compound	symmetry	case	method	total energy per atom referenced to zero strain [meV atom⁻¹]	avg. in-plane stress (+ = tension) [GPa]
CaF2	Fm-3m	+2% (001) biaxial strain, out-of-plane dimension fixed	WC	6.900	3.863